Simulation summary

[PBEsol] LiKPb2Cl6 (R3): E_f = -1.45 eV per atom
[LDA] CdPb₆STe₆ (R3m, no. 160) (remark: doubtful: it includes the strain energy of another functional's geometry): E_f = -0.39 eV per atom
[BEEF-vdW] RuPd3Pt2Si3 (Amm2): E_f = -0.58 eV per atom
[HSE06] ZnIn2SnAs4 (I-42m): E_f = -0.32 eV per atom
[rVV10] HfS₂Se₂V (P3̄m1, no. 164): E_f = -1.14 eV per atom
[PBEsol] AlCa₂Ni₂ (Immm, no. 71): E_f = -0.30 eV per atom
[PBEsol] Mg₄S₃Se₃Sn₂ (Cm, no. 8): E_f = -1.00 eV per atom
[r2SCAN] BiO₅Sc₃Se (P2₁/m, no. 11): E_f = -2.85 eV per atom
[r2SCAN] MgZn3S2Se2 (R3m): E_f = -1.07 eV per atom
[PET-OMat-S (machine-learned potential)] As₃Ba₂Cu₃Sr (R32, no. 155), R32 order with 58% unlike pairs: E_f = -0.74 eV per atom
[optPBE-vdW] AlP₂Pt₁₀Ti (I4/mmm, no. 139): E_f = -0.60 eV per atom
[r2SCAN+rVV10] O₃TiV (R3c, no. 161) (remark: doubtful: it includes the strain energy of another functional's geometry): E_f = -3.08 eV per atom
[r2SCAN] KMnOSe (P4/nmm, no. 129) (remark: not the ground state): E_f = -1.03 eV per atom
[PET-OMat-S (machine-learned potential)] HfMoS₂Te₂ (P6̄m2, no. 187) (remark: doubtful: it includes the strain energy of another functional's geometry): E_f = -0.83 eV per atom
[HSE06+D3(BJ)] PtS₆Se₂Ti₃ (P3m1, no. 156) (remark: doubtful: it includes the strain energy of another functional's geometry): E_f = -1.21 eV per atom
[HSE06] AlCdF₅ (Immm, no. 71): E_f = -3.13 eV per atom
[HSE06] IrPb₂ (Fm3̄m, no. 225) (remark: doubtful: it includes the strain energy of another functional's geometry): E_f = 0.07 eV per atom
[r2SCAN+D3(BJ)] Se₄TaZr (P3̄m1, no. 164): E_f = -1.21 eV per atom
[LDA] CuFe₂Hf₃ (P4/mmm, no. 123) (remark: doubtful: it includes the strain energy of another functional's geometry): E_f = -0.31 eV per atom
[r2SCAN] zincblende mercury telluride: E_f = -0.19 eV per atom; vs experiment: formation enthalpy -7.6 kcal/mol (298 K)
[PBEsol] CoInTiZr (P4mm, no. 99): E_f = -0.30 eV per atom
[PBEsol] GaSc4N5 (R-3m): E_f = -1.69 eV per atom
[OFR2] MgS₅Sr₄ (I4/mmm, no. 139) (remark: doubtful: it includes the strain energy of another functional's geometry): E_f = -2.08 eV per atom
[optPBE-vdW] Co₂Cu₂Ni (C2/m, no. 12) (remark: doubtful: it includes the strain energy of another functional's geometry): E_f = 0.12 eV per atom